{"compound": "In5NiPd6", "space_group": "Immm, #71", "system": "(001) face, 12.9 Å thick", "method": "BEEF-vdW", "electronic density of states near the Fermi level (within about 0.2 eV) [states/eV per atom]": 0.476}
{"compound": "Mg3La3AuIn2", "space_group": "P-62m", "system": "(10-10) surface, 6.6 Å film", "method": "PBEsol", "remark": "doubtful", "electronic density of states near the Fermi level (within about 0.2 eV) [states/eV per atom]": 1.346}
{"compound": "Ag2Au8Cr", "space_group": "P-1, #2", "system": "(100) face, 9.8 Å thick", "method": "PBEsol", "remark": "not the ground state", "workfunction [eV]": 4.97}
{"compound": "Ir2Mo", "space_group": "Cmcm, #63", "system": "(010) face, 14.3 Å thick", "method": "r2SCAN+rVV10+SOC", "remark": "doubtful: it includes the strain energy of another functional's geometry", "specific surface energy [J/m²]": 3.79}
{"compound": "Pb3Yb", "space_group": "Pm-3m, #221", "method": "r²SCAN", "computed electronic band gap [eV]": 0.00, "experiment": "band gap 0 eV (L1_2, a metal, no gap)"}
{"compound": "BiLaK2Se4", "space_group": "P2/m, #10", "method": "LAK", "computed electronic band gap [eV]": 2.27}
{"compound": "Al5Co4Rh", "space_group": "P4/mmm, #123", "system": "Ir-for-Rh substitution, 1 in every 4 substituted", "method": "r²SCAN", "remark": "doubtful", "electronic density of states near the Fermi level (within about 0.4 eV) [states/eV per atom]": 0.267, "DOS spin polarization near EF [%]": 29.05, "M_tot per cell [μ_B]": 1.874, "largest local spin magnetic moment μ_spin [μ_B]": 0.861}
{"compound": "Na7PbLi8S8", "space_group": "C2/m", "system": "close pair", "method": "r2SCAN+rVV10", "energy of the pair relative to the two isolated defects [eV]": -1.035}
{"compound": "CmO2", "space_group": "Fm-3m, #225", "method": "TM", "largest local spin magnetic moment μ_spin [μ_B]": 6.086}
{"compound": "AlGaMgO4", "space_group": "C2/m, #12", "system": "neutral Al monovacancy, 42-atom supercell", "method": "r²SCAN", "M_tot per cell [μ_B]": 3, "largest local spin magnetic moment μ_spin [μ_B]": 0.686}
{"compound": "BaIr4Ge6", "space_group": "I-42m", "system": "(001) surface, 9.0 Å film", "method": "HSE12", "workfunction [eV]": 4.15}
{"compound": "PbFrCO3F", "space_group": "P-6m2, #187", "method": "HSE06", "formation energy per atom [eV/atom]": -1.79}
{"compound": "CoPtNi3", "space_group": "R3m", "method": "LDA", "remark": "doubtful: it includes the strain energy of another functional's geometry", "formation energy per atom [eV/atom]": 0.07}
{"compound": "Bi3Te2S", "space_group": "P-3m1", "system": "Cl substituting for Te (6-fold site), 1 in 12", "method": "r2SCAN+D3(BJ)", "lattice constant a [angstrom]": 4.334, "lattice parameter c [angstrom]": 23.69, "average nearest-neighbor distance at the 6-coordinate dopant site [angstrom]": 3.248, "volumetric strain based on volume per atom [%]": 0.064}
{"compound": "Ge2Si5", "space_group": "C2/m, #12", "system": "(100) face, d_slab = 15.7 Å, hydrogen termination", "method": "HISS", "computed lowest direct bandgap [eV]": 1.773}
{"compound": "NbNi4Al", "space_group": "F-43m", "method": "PBEsol", "volume per atom [A^3/atom]": 12.1}
{"compound": "GaPdLa", "space_group": "P31m, #157", "system": "Al-for-Ga substitution, 1 in every 9 substituted", "method": "PBEsol", "electronic density of states near the Fermi level (within about 0.4 eV) [states/eV per atom]": 0.612}
{"compound": "Sr3CaPd4Cu2Ge6", "space_group": "Cm", "method": "PET-OMat-S (machine-learned potential)", "formation energy per atom [eV/atom]": -0.60}
{"compound": "YPd7Si2", "space_group": "I4/mmm", "system": "(100) surface, 4.0 Å film", "method": "r²SCAN", "nearest-neighbor distance averaged over all atoms [angstrom]": 2.469, "slab thickness d between the centres of the outermost atoms [angstrom]": 2.465, "minimum interatomic distance [angstrom]": 2.387}
{"compound": "GaAlSb2", "space_group": "R3m", "system": "neutral Al vacancy (site 2 of 2), 32-atom cell, from the pure elements", "method": "r2SCAN+SOC", "remark": "doubtful: it includes the strain energy of another functional's geometry", "defect formation energy [eV]": 2.59}
{"compound": "Hf3La2O9", "space_group": "I23, #197", "method": "vdW-DF-cx", "remark": "doubtful: it includes the strain energy of another functional's geometry", "formation energy per atom [eV/atom]": -3.60}
{"compound": "AlGaCaS4", "space_group": "C2/c, #15", "system": "Sn-for-Ga substitution, 1 in every 6 substituted", "method": "LDA", "remark": "doubtful: the moment doesn't fit the electron count, so bands are partly filled on this k-mesh", "computed max. energy gap near EF [eV]": 0.673, "computed energy gap between occupied and unoccupied states [eV]": 0.000}
{"compound": "Al4Ni3Ru", "space_group": "Cmmm, #65", "system": "Pt-for-Ru substitution, 1 in every 4 substituted", "method": "r²SCAN", "energy of substitution [eV]": -0.38}
{"compound": "ordered Ge0.7Si0.3", "space_group": "Cm, #8", "system": "neutral antisite Si on the Ge sublattice (site 4 of 7), supercell size: 30 atoms, chemical potential limit: Si-rich", "method": "r²SCAN", "defect formation energy [eV]": 0.02}